First-principles data

## CS2 (P42/mnm), at 0.5 GPa
r2SCANh results
theoretical band gap: 3.57 eV

## Ti3Ru2Fe (P4/mmm), at 3 GPa
PBEsol results
theoretical band gap: 0.00 eV

## In5AlGa2PAs7 (Pm)
HSE06 results
theoretical band gap: 0.82 eV

## rock-salt lanthanum mononitride (Fm-3m)
revPBE0 results
theoretical band gap: 1.54 eV

## MgTcF6 (magnesium technetium fluoride) (R-3), P = 20 GPa
PBEsol results
theoretical band gap: 0.00 eV

## LiHfRhGe (lithium hafnium rhodium germanide) (F-43m)
DD-r2SCANH results
theoretical band gap: 2.09 eV

## Hf2WS2Se4 (P3m1), uniaxially strained by -1.2% along [1-100]
HSE06 results
theoretical band gap: 0.17 eV

## Sc2SiO (R-3m)
r²SCAN results
theoretical band gap: 0.00 eV